Calculated properties

- ordered Mg₀.₅Hg₀.₂₅Zn₀.₂₅Se in I-42m: r²SCAN+rVV10 density 5.09 g/cm³, energy above competing phases 29 meV/atom, cohesive energy 3.09 eV/atom
- CoH₆C₄O₆ in P2₁/c: r²SCAN+U+rVV10 density 2.35 g/cm³, energy above competing phases 152 meV/atom
- B2 Pu1 Rh3 in P6/mmm: r²SCAN density 12.05 g/cm³, energy above competing phases -65 meV/atom, cohesive energy 6.02 eV/atom, states at Fermi level 0.43 per eV per atom
- ikunolite (Bi₄S₃) in R-3m: r²SCAN+D4 density 7.66 g/cm³, energy above competing phases 41 meV/atom, states at Fermi level 0.12 per eV per atom; vs observed: density = 7.97 g/cm³ (ikunolite, natural mineral, about 8% of S replaced by Se, X-ray cell)
- Ge1 Li4 Mg1 in P-3m1: r²SCAN density 1.98 g/cm³, energy above competing phases 82 meV/atom, cohesive energy 2.21 eV/atom, states at Fermi level 0.17 per eV per atom
- Cu1 Sn2 Y1 in P4/nmm: r²SCAN density 7.22 g/cm³, energy above competing phases 32 meV/atom, cohesive energy 4.11 eV/atom, states at Fermi level 0.45 per eV per atom
- In1 Y2 in P6₃/mmc: r²SCAN density 5.70 g/cm³, energy above competing phases -3 meV/atom, cohesive energy 4.04 eV/atom, states at Fermi level 0.59 per eV per atom
- Fe1 In1 La3 S7 in P6₃: r²SCAN density 4.74 g/cm³, energy above competing phases 13 meV/atom, cohesive energy 5.12 eV/atom
- B1 Fe4 Lu1 in P6/mmm: r²SCAN density 8.89 g/cm³, energy above competing phases 34 meV/atom, cohesive energy 5.05 eV/atom, states at Fermi level 0.36 per eV per atom
- B1 Mn1 O4 Pb1 in Pnma: r²SCAN+U density 6.40 g/cm³, energy above competing phases -29 meV/atom
- Cs2V3O8 in P4bm: r²SCAN+U density 3.75 g/cm³, energy above competing phases -8 meV/atom
- CeCrGe3 in P63/mmc: r²SCAN density 7.07 g/cm³, energy above competing phases -8 meV/atom, cohesive energy 4.29 eV/atom, states at Fermi level 0.34 per eV per atom
- Nb4 O15 Sr5 in P-3c1: r²SCAN density 5.45 g/cm³, energy above competing phases -20 meV/atom, cohesive energy 6.44 eV/atom; vs observed: Nb4 O15 Sr5 (phase not stated): density = 5.49 g/cm³ (from XRD lattice parameters)
- Cd1 Ga1 S1 Sb1 in R3m: r²SCAN density 5.13 g/cm³, energy above competing phases 13 meV/atom, cohesive energy 2.86 eV/atom
- Ca1 O5 Si2 in P-1: r²SCAN density 3.55 g/cm³, energy above competing phases 62 meV/atom, cohesive energy 6.32 eV/atom
- Heusler Cu₂TiIn: r²SCAN density 8.08 g/cm³, energy above competing phases 3 meV/atom, cohesive energy 3.88 eV/atom, states at Fermi level 0.45 per eV per atom
- ZnInAsSe in R3m: r²SCAN+rVV10 density 5.44 g/cm³, energy above competing phases 49 meV/atom, cohesive energy 3.07 eV/atom
- Cu3 Na1 O12 Ti4 in Im-3: r²SCAN density 4.98 g/cm³, energy above competing phases 18 meV/atom, cohesive energy 5.65 eV/atom
- Bi1 Ge1 Te3 in R-3: r²SCAN+rVV10 density 6.51 g/cm³, energy above competing phases -30 meV/atom, cohesive energy 3.02 eV/atom
- SrMnO2 in P2/c: r²SCAN density 4.89 g/cm³, energy above competing phases 140 meV/atom, cohesive energy 5.02 eV/atom
- D023 hafnium trialuminide: r²SCAN density 6.37 g/cm³, energy above competing phases -54 meV/atom, states at Fermi level 0.27 per eV per atom; vs observed: density = 6.31 g/cm³ (X-ray)
- Li2 Se3 Sn1 in Cc: r²SCAN density 3.97 g/cm³, energy above competing phases -17 meV/atom, cohesive energy 3.30 eV/atom; vs observed: Li2 Se3 Sn1 (monoclinic): density = 4.078 g/cm³ (single crystal, calculated from X-ray cell)
- Sr2CrSbO6 in Fm-3m: r²SCAN+U density 6.02 g/cm³, energy above competing phases 8 meV/atom
- ordered Ga₀.₅Al₀.₅Sb in R3m: r²SCAN density 4.84 g/cm³, energy above competing phases 2 meV/atom, cohesive energy 3.13 eV/atom